First-principles data

compound; space group; method; smallest energy separation to the next band among states near the valence band maximum [eV]; depth of the highest opposite-spin valence state below the valence band maximum [eV]
TiBiNaO4; P21/c; r²SCAN; 0.00; 0.00